First-principles data

We ran DFT (PBEsol) on diffusion of the interstitial B along the Σ3 (112)[1-10] symmetric tilt grain boundary in CsCl-type NiAl (remark: not checked against measurements) and found that its segregation energy relative to the same defect in bulk NiAl (negative = favourable) is -1.82 eV.